Crystal & Symmetry & Case & Method & Remark & Result \\
\hline
Zr3Ta3Ga4 & #38 & - & rev-vdW-DF2 & - & DOS within ~0.2 eV of E_F 0.712 states/eV per atom \\
InSbSe2Te & #160 & ε_biax = +1% in the (0001) plane & GW (G0W0@PBE) & doubtful: the step to a band edge, which was taken from another method's bands, may not hold here & theoretical E_g 0.4 eV \\
CoNiSi4 & #166 & +0.75% [0001] uniaxial strain & GFN1-xTB (tight binding) & - & cell volume per atom 14 Å³ per atom \\
ordered Ba0.5Sr0.5ZrO3 & #38 & - & r2SCAN & doubtful: it includes the strain energy of another functional's geometry & heat of formation -3.6 eV/atom \\